DFT results

Within HSE06, LaCuPdAu (space group Pmmm, #47) (remark: doubtful: it includes the strain energy of another functional's geometry) is found to have a formation energy from the elements of -0.4 eV atom⁻¹.

Within BEEF-vdW, Cs2MoOF5 (space group I4mm, #107) is found to have a maximum local spin moment of 0.884 Bohr magnetons.

Within N12, BiTe3 (space group P4/mmm, #123) is found to have a softest optical mode frequency at q = 0 (negative if unstable) of 36.20 cm-1.

Within PBEsol, SrAgZn2Al (space group Imm2) is found to have a cell volume per atom of 21 Å^3/atom.

MgZn4Te3Se2 (space group P1) was studied in r²SCAN, where its formation energy from the elements equals -0.8 eV atom⁻¹.

CaSn2Sb (space group P4/mmm) (-3% biaxial strain in the (001) plane) was studied in r²SCAN, where its unit cell dimension a equals 4.501 Å, its unit-cell edge length c equals 5.273 Å, its theoretical density equals 6.206 g/cm³, its mean NN distance equals 3.183 Å, its shortest Ca nearest-neighbour distance equals 3.183 Å and its longest Ca bond length in the first coordination shell equals 3.466 Å.

Within r2SCAN0, LiCuSc2Se4 (space group I-42m) (+3.6% shear strain between [100] and [001]) is found to have a theoretical E_g^dir of 3.502 eV.

Within r²SCAN, MgCd5Te6 (space group Pm, #6) is found to have a formation energy from the elements of -0.6 eV atom⁻¹.

TlBiSe2 (space group R3m, #160) was studied in r²SCAN, where its theoretical E_g^dir equals 0.654 eV.

TiRhNiAl (space group F-43m, #216) was studied in r2SCAN+rVV10, where its cell volume per atom equals 13 Å^3/atom.

CuAlSe2 (space group P42/m, #84) was studied in HSE06+D3(BJ) (remark: doubtful: it includes the strain energy of another functional's geometry), where its relative energy E_rel (reference: I-42d structure) equals 166.8 meV per atom.

MoGaAs (space group P4/nmm) was studied in r²SCAN, where its formation energy from the elements equals -0.3 eV atom⁻¹.

ScAg3As2O8 (space group C2/m, #12) (+3% strain along [010], no Poisson relaxation) was studied in B3PW91, where its theoretical E_g^dir equals 3.159 eV.

Within LAK, PdIn2 (space group P4/mmm) is found to have a formation energy from the elements of -0.4 eV atom⁻¹.

RuGa2 (space group Fddd, #70) (at 1.5 GPa) was studied in HSE06, where its cell volume per atom equals 14 Å^3/atom.

Within HISS, Zr4AgGa (space group I422, #97) (-2.4% strain along [100], no Poisson relaxation) is found to have an electronic density of states near the Fermi level (within about 0.2 eV) of 0.726 states/eV per atom.

Within rMGGAC, La2PtTe (space group R-3m, #166) is found to have a theoretical bandgap energy of 0.0 eV.

CaZn (space group P4/mmm, #123) (lattice parameters set to EuZn values) was studied in HISS, where its theoretical bandgap energy equals 0.0 eV.

K2Ca2BiAs (space group P4mm) was studied in PBEsol (remark: doubtful), where its average electronic part of the relative permittivity equals 6.604 and its n_∞ (orientational average) equals 2.570.

Within PBEsol, MgRhCu2 (space group I4/mmm) is found to have a bulk modulus B of 142 GPa.

MgTi2Au3 (space group P4/mmm, #123) was studied in mBEEF, where its electronic density of states near the Fermi level (within about 0.2 eV) equals 0.646 states/eV per atom, its near-E_F spin polarization equals 16.28 % and its maximum local spin moment equals 0.892 Bohr magnetons.

ZnRh2In (space group Fm-3m) was studied in MACE-MPA-0 (machine-learned potential) (remark: without LO-TO splitting), where its maximum zone-center phonon frequency (no LO-TO splitting) equals 185 cm-1.

Within rev-vdW-DF2, CdI2-type SiS2 (under +1.2% shear between [11-20] and [0001]) is found to have a strain energy per atom of 0.086 meV per atom and a stress in shear of 0.124 GPa.

Within MACE-MPA-0 (machine-learned potential), La3P2S (space group Immm, #71) is found to have a Hill shear modulus of 44.95 GPa, an isotropic Young's modulus in the Voigt–Reuss–Hill (VRH) scheme of 112.5 GPa, an isotropic Poisson ratio (VRH) of 0.251, a longitudinal sound speed in the polycrystalline material of 5.082 km/s, a shear sound speed (polycrystalline) of 2.930 km/s and a Debye temperature (elastic) of 322.9 K.